First-principles data

HSE06 ΔSCF on r2SCAN+rVV10 geometries predicts that a surface Hf atom (bonded to 6 O, and to O of the adsorbate; 1.3 Å below the adsorbate-free surface's top heavy atom) beside intact adsorbed CO2 on HfO₂(-111) (monoclinic, clean surface) (coverage 0.76 per nm²) (remark: its lab check passed, but had no case like this; less sure for a transition metal in a compound) has a Hf 4f7/2 binding energy shift relative to the substrate peak of 0.14 eV.